Simulation summary

Task: estimate the r²SCAN result for Cl substituting for S paired with a Mo vacancy (Cl_S–V_Mo) in 2H-molybdenum disulfide (P63/mmc) (2H stacking, cell parameters taken from experiment, defect charge -3).
Answer: atoms-in-molecules (AIM) charge of one sulfur atom 2.4 Å from the defect's center -0.61 e, 2-atom average of the Mo net atomic charge (Bader) at 2.5 Å from the defect center 1.29 e, 2-atom average of the S net atomic charge (Bader) at 2.6 Å from the defect center -0.60 e, atoms-in-molecules (AIM) charge of one sulfur atom 3.3 Å from the defect's center -0.67 e, atoms-in-molecules (AIM) charge of one sulfur atom 3.4 Å from the defect's center -0.68 e and 2-atom average of the Mo net atomic charge (Bader) at 3.5 Å from the defect center 1.27 e

Task: estimate the r²SCAN result for a single S atom inserted into amorphous WN (in one cell, at the highest saddle of the easiest endless path, with nearby atoms N 2.31, W 2.33, W 2.36, N 2.39, W 2.42, N 2.57, N 2.59, W 2.64, W 2.84 Å away) (remark: a learned potential made the glass).
Answer: S Bader charge -0.74 e, S partial volume (approx.) 15.7 Å³ and max. displacement u_max of the host atoms (reached by N) 0.87 Å

Q: What does r²SCAN give for S on O's site next to Sc on Hf's site in monoclinic HfO2 (P21/c) (charge +1, on the O site with 3 Hf at 2.04 to 2.14 Å, atom: S with 1 O at 1.70 Å, 1 Sc at 2.46 Å and 5 Hf at 2.50 to 3.34 Å, part of the defect)?
A: The S Bader charge q (ground state) is -0.12 e.

Q: What does r2SCAN (VASP) give for S on Ru's site at the intrinsic stacking fault on (111) in ruthenium (Fm-3m)?
A: The Bader charge of S at the site nearest the fault plane is -0.5 e, the closest sulfur–ruthenium contact at the position nearest the plane of the fault is 2.364 Å, the S off-site displacement (site nearest the fault plane) is 0.37 Å, the net atomic charge of S from Bader analysis, far from the fault is -0.5 e, the smallest sulfur–ruthenium separation well away from the fault is 2.403 Å and the off-center displacement of S far from the fault is 0.47 Å.

Q: What does r2SCAN on r2SCAN+rVV10 geometries give for an S atom (in C2H5S; bonded to C, and to Si of the surface) of reacted EtSH (split into C2H5S (on Si) and H (on C)) on 4H-SiC slab with a bare (11-20) face (surface concentration Γ = 0.93 nm⁻²) (remark: other products may be lower)?
A: The ground-state q_Bader(S) is -0.69 e, the final-state Bader charge of S, including the core-hole charge is -0.38 e and the change in adsorbate Bader electron population from the ground state to the core-hole state (overestimates electron transfer) is 0.29.

Q: What does r²SCAN give for S on a lattice site paired with S on a lattice site (S_Ge–S_Ge) in germanium (at the measured lattice, charge +2, atom: S with 3 Ge at 2.38 to 2.39 Å, part of the defect)?
A: The S Bader charge q (ground state) is -0.76 e.

Q: What does r²SCAN give for diffusion of interstitial S in ditantalum nitride (P-31m) (in its stable configuration S displaces N and occupies its site, at the highest-energy transition state for 3D diffusion, S coordinated by 6 Ta and 1 N, host N off its regular sites)?
A: The Bader charge on S is -1.43 e and the V_Bader(S) is 15.0 Å³.

Q: What does r²SCAN give for a S vacancy paired with a Zn vacancy (V_S–V_Zn) in cubic zinc sulfide (in the q = 0 charge state)?
A: The 3-atom average of the S net atomic charge (Bader) at 2.8 Å from the defect center is -0.89 e, the 3-atom average of the Zn net atomic charge (Bader) at 3.4 Å from the defect center is 0.91 e, the 6-atom average of the Zn net atomic charge (Bader) at 3.9 Å from the defect center is 0.93 e, the 3-atom average of the Zn net atomic charge (Bader) at 4.7 Å from the defect center is 0.93 e and the atoms-in-molecules (AIM) charge of one sulfur atom 4.8 Å from the defect's center is -0.94 e.

Q: What does r2SCAN on r2SCAN+rVV10 geometries give for an S atom (bonded to 4 W of the surface) of reacted COS (split into CO (on W) and S (on W)) on adsorbate-free W(110) (surface concentration Γ = 0.88 nm⁻²) (remark: other products may be lower)?
A: The ground-state q_Bader(S) is -0.88 e, the final-state Bader charge of S, including the core-hole charge is -0.67 e and the change in adsorbate Bader electron population from the ground state to the core-hole state (overestimates electron transfer) is 0.79.

Task: estimate the r2SCAN on r2SCAN+rVV10 geometries result for an S atom (in C6H17HfN2S; bonded to H and Hf; accepting an H bond from O) of the adsorbed product of the step O-Hf(NEtMe)3* + H2S → O-Hf(NEtMe)2(SH)* + HNEtMe (earlier: Hf(NEtMe)4 binds at O-H and loses NEtMe as HNEtMe) on α-cristobalite SiO2(101) surface with 4.9 single silanol groups per nm² (surface concentration Γ = 0.61 nm⁻²) (remark: the product may have lower forms).
Answer: ground-state q_Bader(S) -0.55 e, final-state Bader charge of S, including the core-hole charge -0.30 e and change in adsorbate Bader electron population from the ground state to the core-hole state (overestimates electron transfer) 0.14

Q: What does r²SCAN give for diffusion of interstitial S in tantalum (P42/mnm) (top saddle of the [001] path, S neighbours: 6 Ta, Ta relaxed off ideal sites)?
A: The Bader charge on S is -1.54 e and the V_Bader(S) is 16.0 Å³.